optB88-vdW//rev-vdW-DF2 run on cyclo[C(CHCH2)CCHCHCH] adsorbed on Ru(10-15) (remark: the same calculation in rev-vdW-DF2 missed its lab check) finished: formation energy referenced to gas-phase CH4 and H2 = 5.29 eV
PBEsol + Boltzmann transport with a constant mean free path run on L10 PdCd, DFT-r2SCAN optimised crystal structure (remark: the same calculation in r2SCAN missed its lab check; the mean Hall coefficient's sign depends on the scattering that is assumed) finished: normal Hall coefficient at 295 K (low field along a, negative for n-type conduction) = -0.339 ×10⁻¹⁰ m³/C, RH (ordinary, B → 0, B ∥ c, T = 295 K, negative if electron-like) = 0.848 ×10⁻¹⁰ m³/C, ordinary Hall coefficient R0 in the weak-field limit at 295 K, averaged over directions (negative for electron-like carriers) = 0.057 ×10⁻¹⁰ m³/C
B3LYP-D4/C-PCM run on the transition state in the aqueous cleavage of the Sn-O bond of Sn(OH)3-OSn(OH)3 (a cluster model of SnO2) by acid hydrolysis with H3O⁺, no further explicit waters, etchant at 1 mol/L, hydrolysis; at this point: Sn-O breaks and H transfer finished: Sn-O bond distance (bond to the leaving group) = 3.046 Å, modulus of the imaginary frequency ωi = 61 cm^-1
r2SCAN+rVV10 run on P4mm PbTiO3(001) slab between two RuO2-terminated SrRuO3(001) electrodes held at the same potential, abrupt interfaces, cubic-phase perovskite SrRuO3 strained to match a single-domain, PbO-terminated film of 9 cation planes (remark: not checked against measurements) finished: electrode ε2 (lower principal value, matched to film, tensile +) = -1.0 %, major principal strain imposed on the electrode to fit the film (positive in tension) = -1.0 %
PBE0-D3(BJ) run on gaseous Ge(CH2tBu)Cl3 finished: Ge-C internuclear separation (center-ligand) = 1.939 Å, Ge-Cl internuclear separation (center-ligand) = 2.139 Å, intrinsic atomic orbital charge on the central Ge = 1.02 e, Bader partial charge on the Ge centre = 1.83 e
rev-vdW-DF2 run on bilayer InSe (parallel, AbbA BccB → AbbA CaaC sliding), εxx = εyy = -4%, atomic planes listed from the bottom, A/B/C for anions and a/b/c for cations (remark: not checked against measurements) finished: lattice constant (fixed at the monolayer value under this strain) = 3.873 Å, change in the electrostatic potential offset (upper vacuum plateau minus lower) = 34.1 mV, switchable 2D polarization (half the absolute change in out-of-plane dipole moment per unit area) = 0.151 pC/m, 2D stiffness coefficient C11 of a single layer = 66.5 N/m, 2D stiffness coefficient C12 of a single layer = 22.5 N/m
LAK on r2SCAN geometries run on a-InGaZnO4, Zn atom (bonded to 4 O; to 5 O without the defect; 3.68 Å from the defect) at an O vacancy (charge +2; the missing O was bonded to 3 In and 1 Zn; nearest metals In at 2.2 Å, In at 2.4 Å, Zn at 2.5 Å, In at 2.5 Å and Zn at 3.1 Å) (remark: such values missed their lab check; a learned potential made the glass) finished: ⁶⁷Zn quadrupolar coupling constant C_Q = 39.5 MHz
HSE06-D3(BJ)//r2SCAN+rVV10 run on clean InAs(110), reaction Sb (adatom) + As (top layer) → Sb (top layer) + As (adatom) (an adatom's exchange into the top layer), 1.57 nm² cell (remark: not checked against measurements; a lower path may exist) finished: Ea = 0.90 eV, activation energy of the reverse reaction = 0.53 eV